First-principles data

HSE06 on r2SCAN+rVV10 geometries run on polar Pca2₁ ZrO2 containing Ca on 6.25% of cation sites together with compensating O-site vacancies on 3.12% of O sites, film orientation (111), biaxial strain 0%, one Zr30Ca2O62 SQS, switching path: uniform, via tetragonal (remark: not checked against measurements; the polar phase is strongly distorted; the tetragonal structure is distorted; the reversed state isn't stable) finished: barrier to reach the tetragonal phase = 7.2 meV per formula unit
HSE06 on r2SCAN+rVV10 geometries run on polar orthorhombic (Pca21) Hf0.5Zr0.5O2 with Gd on 12.5% of the cation sites and compensating vacancies on 3.12% of the O sites, (001) film at 0% biaxial strain, one quasi-random Hf14Zr14Gd4O62 cell, uniform polarization reversal through the tetragonal structure (remark: not checked against measurements; the tetragonal structure is distorted; the reversed state isn't stable) finished: barrier to reach the tetragonal phase = 26.7 meV per formula unit
r2SCAN+rVV10 run on ZrO2:(Ga,V) in the polar Pca2₁ phase, on 9.38% and 9.38% of cation sites respectively, zero stress, single Zr26Ga3V3O64 SQS, homogeneous polarization switching via the tetragonal phase (remark: not checked against measurements; the polar phase is strongly distorted; the tetragonal structure is distorted; the reversed state isn't stable) finished: barrier to reach the tetragonal phase = 7.7 meV per formula unit
r2SCAN+rVV10 run on polar Pca2₁ Hf0.75Zr0.25O2 containing Al on 12.5% of cation sites together with compensating O-site vacancies on 3.12% of O sites, zero stress, single Hf21Zr7Al4O62 SQS, homogeneous polarization switching via the tetragonal phase (remark: not checked against measurements; the tetragonal structure is distorted; the reversed state isn't stable) finished: barrier to reach the tetragonal phase = 13.5 meV per formula unit
HSE06 on r2SCAN+rVV10 geometries run on polar Pca2₁ ZrO2 containing Ba on 6.25% of cation sites together with compensating O-site vacancies on 3.12% of O sites, film orientation (111), biaxial strain +2%, one Zr30Ba2O62 SQS, switching path: uniform, via tetragonal (remark: not checked against measurements; the polar phase is strongly distorted; the tetragonal structure is distorted; the reversed state isn't stable) finished: barrier to reach the tetragonal phase = 13.8 meV per formula unit